| Compound | Symmetry | Functional | Remark | ΔH$_{mix}$ relative to Cu$_{2}$CdSnTe$_{4}$ (I$\bar{4}$2m) and Cu$_{2}$HgSnTe$_{4}$ (I$\bar{4}$2m) [meV per atom] |
|---|---|---|---|---|
| Cu$_{4}$CdHgSn$_{2}$Te$_{8}$ | Amm2 | HSE06 | doubtful: it includes the strain energy of another functional's geometry | -0.069 |